First-principles data

Compound  Case  Functional  Remark  (+1/0) charge transition level above the Si VBM [eV]  (0/-1) charge transition level above the Si VBM [eV]
interstitial H atom near the interface of a SiO₂ layer on Si(110)  7.7 Å from interface 1 into the Si, q = +1: bonded to 2 Si, q = -1: bonded to 1 Si  TASK  one site in one model; a metastable level in HSE06; the same calculation in HSE06 missed its lab check  0.74  0.52